crystal, symmetry, functional, DOS within ~0.4 eV of EF [states/eV per atom]
Zr₃Cu₂In, #123, DFT (r2SCAN), 0.795
IrSn4, Ccce, HSEsol, 0.304